1. Li2MnSiO4 (Pmn21), double counting: following, kelvin: 600: PBEsol+DMFT at 600 K, paramagnetic calculated energy gap of the paramagnetic state from dynamical mean-field theory 5.1 eV, maximum single-axis long-lived local moment of the paramagnetic phase from DMFT 4.8 μB, largest unscreened (instantaneous) local moment along one axis within DMFT 4.86 μB
2. MnTcI6 (P312, no. 149), double counting: following, kelvin: 600: PBEsol+DMFT at 600 K, paramagnetic calculated energy gap of the paramagnetic state from dynamical mean-field theory 1.5 eV, maximum single-axis long-lived local moment of the paramagnetic phase from DMFT 4.8 μB, largest unscreened (instantaneous) local moment along one axis within DMFT 4.81 μB
3. potassium chromite (R-3m, no. 166), double counting: following, kelvin: 600: PBEsol+DMFT at 600 K, paramagnetic calculated energy gap of the paramagnetic state from dynamical mean-field theory 2.9 eV, maximum single-axis long-lived local moment of the paramagnetic phase from DMFT 2.9 μB, largest unscreened (instantaneous) local moment along one axis within DMFT 3.08 μB
4. MnCO3·H2O (P2_1/c, no. 14), double counting: following, kelvin: 600: PBEsol+DMFT at 600 K, paramagnetic calculated energy gap of the paramagnetic state from dynamical mean-field theory 4.7 eV, maximum single-axis long-lived local moment of the paramagnetic phase from DMFT 4.9 μB, largest unscreened (instantaneous) local moment along one axis within DMFT 4.88 μB
5. SrPbMnO4 (C2/m), double counting: following, kelvin: 600: PBEsol+DMFT at 600 K, paramagnetic calculated energy gap of the paramagnetic state from dynamical mean-field theory 1.1 eV, maximum single-axis long-lived local moment of the paramagnetic phase from DMFT 2.9 μB, largest unscreened (instantaneous) local moment along one axis within DMFT 3.12 μB
6. LaMn2TaO6 (P4_2/n, no. 86), double counting: following, kelvin: 600: PBEsol+DMFT at 600 K, paramagnetic calculated energy gap of the paramagnetic state from dynamical mean-field theory 3.1 eV, maximum single-axis long-lived local moment of the paramagnetic phase from DMFT 4.8 μB, largest unscreened (instantaneous) local moment along one axis within DMFT 4.85 μB
7. Sr2FeAs2 (Ibam, no. 72), double counting: following, kelvin: 600: PBEsol+DMFT at 600 K, paramagnetic calculated energy gap of the paramagnetic state from dynamical mean-field theory 0.0 eV, maximum single-axis long-lived local moment of the paramagnetic phase from DMFT 3.7 μB, largest unscreened (instantaneous) local moment along one axis within DMFT 3.73 μB
8. Mn2O3 (Ibca), double counting: following, kelvin: 600: PBEsol+DMFT at 600 K, paramagnetic calculated energy gap of the paramagnetic state from dynamical mean-field theory 1.2 eV, maximum single-axis long-lived local moment of the paramagnetic phase from DMFT 3.9 μB, largest unscreened (instantaneous) local moment along one axis within DMFT 4.00 μB [measured: Mn2O3 (ζ, perovskite, P-1): band gap = 0.45 eV (direct)]
9. K2MnCl6 (Fm-3m), double counting: following, kelvin: 600: PBEsol+DMFT at 600 K, paramagnetic calculated energy gap of the paramagnetic state from dynamical mean-field theory 1.9 eV, maximum single-axis long-lived local moment of the paramagnetic phase from DMFT 3.2 μB
10. lithium manganese borate (P-6, no. 174), double counting: following, kelvin: 600: PBEsol+DMFT at 600 K, paramagnetic calculated energy gap of the paramagnetic state from dynamical mean-field theory 4.6 eV, maximum single-axis long-lived local moment of the paramagnetic phase from DMFT 4.8 μB, largest unscreened (instantaneous) local moment along one axis within DMFT 4.86 μB
11. Cs2FeO3 (Cmcm, no. 63), double counting: following, kelvin: 600: PBEsol+DMFT at 600 K, paramagnetic calculated energy gap of the paramagnetic state from dynamical mean-field theory 0.0 eV, maximum single-axis long-lived local moment of the paramagnetic phase from DMFT 3.7 μB, largest unscreened (instantaneous) local moment along one axis within DMFT 3.85 μB
12. FeTi2O6 (P4_2/mnm, no. 136), double counting: following, kelvin: 600: PBEsol+DMFT at 600 K, paramagnetic calculated energy gap of the paramagnetic state from dynamical mean-field theory 0.8 eV, maximum single-axis long-lived local moment of the paramagnetic phase from DMFT 3.8 μB, largest unscreened (instantaneous) local moment along one axis within DMFT 3.94 μB
13. GaCr(BO3)2 (R-3, no. 148), double counting: following, kelvin: 600: PBEsol+DMFT at 600 K, paramagnetic calculated energy gap of the paramagnetic state from dynamical mean-field theory 2.7 eV, maximum single-axis long-lived local moment of the paramagnetic phase from DMFT 3.0 μB, largest unscreened (instantaneous) local moment along one axis within DMFT 3.10 μB
14. Li9Fe5O14 (P1), double counting: following, kelvin: 600: PBEsol+DMFT at 600 K, paramagnetic calculated energy gap of the paramagnetic state from dynamical mean-field theory 0.5 eV, maximum single-axis long-lived local moment of the paramagnetic phase from DMFT 4.6 μB, largest unscreened (instantaneous) local moment along one axis within DMFT 4.61 μB
15. Mg2FeO4 (C2/c, no. 15), double counting: following, kelvin: 600: PBEsol+DMFT at 600 K, paramagnetic calculated energy gap of the paramagnetic state from dynamical mean-field theory 1.3 eV, maximum single-axis long-lived local moment of the paramagnetic phase from DMFT 3.9 μB, largest unscreened (instantaneous) local moment along one axis within DMFT 3.98 μB
16. chromous chloride (P4/mbm, no. 127), double counting: following, kelvin: 600: PBEsol+DMFT at 600 K, paramagnetic calculated energy gap of the paramagnetic state from dynamical mean-field theory 1.7 eV, maximum single-axis long-lived local moment of the paramagnetic phase from DMFT 4.0 μB, largest unscreened (instantaneous) local moment along one axis within DMFT 4.03 μB